MnGe2Te4 [R-3m] / r2SCAN+rVV10 / F_vib(50 K): 20 meV/atom / F_vib(100 K): 13 meV/atom / F_vib(200 K): -14 meV/atom / F_vib(298 K): -53 meV/atom / F_vib(600 K): -217 meV/atom / F_vib(1000 K): -494 meV/atom
CuFeP2O7 [P1] / r2SCAN+U / dω_max/dP: 6.0 cm-1/GPa / Grüneisen parameter γ_i of the highest-wavenumber mode: 0.52 / minimum mode Grüneisen parameter for frequencies at or above 50 cm-1: -0.24 / K: 99 GPa
Ti3AlC2 [P63/mmc], 600 K / DFT-r2SCAN / cubic force at classical thermal amplitudes (% of harmonic): 17 / percentage contribution of four-phonon processes to the scattering of heat-carrying phonons: 14 / wave-like tunneling share of κ_L in percent: 2
SrGaO(BO3) [Pccn], Sr 3d5/2 / DFT-HSE06 / electron binding energy with the valence band edge E_v taken as zero: 129.39 eV
PbBi4Te7 [P-3m1] / r2SCAN+rVV10 / √⟨u²⟩ per Cartesian component for Pb at 298 K: 0.120 Å / √⟨u²⟩ per Cartesian component for Bi at 298 K: 0.118 Å / √⟨u²⟩ per Cartesian component for Te at 298 K: 0.106 Å
YMg2Cr3S8 [R-3m] / DFT-r2SCAN / √⟨u²⟩ per Cartesian component for Y at 0 K: 0.042 Å / √⟨u²⟩ per Cartesian component for Mg at 0 K: 0.057 Å / √⟨u²⟩ per Cartesian component for Cr at 0 K: 0.042 Å / √⟨u²⟩ per Cartesian component for S at 0 K: 0.050 Å
γ-PdCl2 [P21/c], 300 K / r2SCAN+rVV10 / median group velocity of heat-carrying phonons along the direction of lowest thermal conductivity: 1.0 km s⁻¹ / median lifetime of the phonons responsible for heat conduction along the hardest heat-flow direction: 15 ps
double perovskite NaBa2IO6, holes in the valence band / HSE06 with spin–orbit coupling / Seebeck coefficient at 900 K and a carrier concentration of 1e+18 cm⁻³: 862 uV/K / Seebeck coefficient at 900 K and a carrier concentration of 1e+19 cm⁻³: 663 uV/K / Seebeck coefficient at 900 K and a carrier concentration of 1e+20 cm⁻³: 465 uV/K / Seebeck coefficient at 900 K and a carrier concentration of 1e+21 cm⁻³: 266 uV/K